Computed values

DFT (r2SCAN) gives an O atom (bonded to 2 In and 2 Zn; 3.48 Å from the defect) at interstitial H (charge +1; as a hydroxyl; nearest metals Zn at 2.3 Å, In at 2.5 Å, In at 2.6 Å, Ga at 2.8 Å and Zn at 3.0 Å) in InGaZnO$_{4}$ (amorphous) (remark: such values missed their lab check; a learned potential made the glass) a quadrupole coupling C_Q of ¹⁷O of -3.50 MHz and a field-gradient asymmetry η of 0.24.
LAK on r²SCAN geometries gives an O atom (bonded to 1 In, 1 Ga and 1 Zn; to 1 In, 1 Ga and 2 Zn without the defect; 2.32 Å from the defect) at an O vacancy (charge +2; the missing O was bonded to 2 Ga and 1 Zn; nearest metals Zn at 2.6 Å, Ga at 3.0 Å, Zn at 3.1 Å, Ga at 3.1 Å and In at 3.1 Å) in amorphous indium gallium zinc oxide with an atomic ratio of In:Ga:Zn = 1:1:4 (remark: such values missed their lab check; a learned potential made the glass; includes a lasting rearrangement of the glass) a quadrupole coupling C_Q of ¹⁷O of 4.14 MHz.